DFT results

Compound  Space group  Functional  Remark  net magnetization [μ_B/atom]
WI2Br2  Cmmm, No. 65  r²SCAN+U+rVV10  -  0.40
LuCl3  R-3, No. 148  HSE06+D3  -  0.00
ReCl5  C222_1, No. 20  r²SCAN+rVV10  the magnetic order is undecided  0.33
Sc2Pt2In  P4/mbm, No. 127  GGA-PBE  -  0.00
TiIr7B  P4/nmm, No. 129  GGA-PBE  -  0.00
HfOsAs  P-62m, No. 189  r²SCAN  -  0.00
LiOsO3  Pnna  r²SCAN  -  0.00
Ca2Hf3O8  R-3m, No. 166  HSE06  -  0.00
ZnCo4O5  I-4, No. 82  r²SCAN+U  -  0.00
BaZnAsF  P4/nmm, No. 129  r²SCAN  -  0.00
TiVF6  R-3  r²SCAN+U  -  0.38
K2TiReO6  Fm-3m, No. 225  GGA-PBE  -  0.00
CsGd2Pt7  R-3m, No. 166  r²SCAN  -  1.39
La2GdAs2  R-3m  r²SCAN  -  0.08
wurtzite MgSe  P6_3mc, No. 186  r²SCAN  -  0.00
charge-disproportionated CaFeO3  -  HSE06  -  0.00
C3Bi  R-3m  r²SCAN+rVV10  -  0.00
MgGe2F6  P21/c  r²SCAN  -  0.00
CuNI  Pnnm, No. 58  r²SCAN  -  0.00
ZrAlB  Cmcm, No. 63  r²SCAN  -  0.00
GdPd6Pb  Fm-3m, No. 225  r²SCAN  the magnetic order is undecided  0.90
cubic perovskite PbVO3  -  GGA-PBE  -  0.00
delafossite CuCrO2  -  r²SCAN+U  -  0.00
MnSiF6  R-3, No. 148  HSE06  -  0.00